Task: estimate the r2SCAN result for Ag₂TlVF₇ in Imma.
Answer: maximum local spin moment 1.320 μB

Q: What does PET-OMAD-S (machine-learned potential) give for PbZr3O4F6 in Fm-3m (at 8 GPa)?
A: The cell volume per atom is 11.1 Å^3/atom.

Q: What does WC give for SnWO5 in Pm?
A: The cell volume per atom is 13.5 Å^3/atom.

Q: What does PBE+U give for Pb3VO4F3 in R3?
A: The a-axis length is 12.83 Å and the c-axis length is 4.835 Å.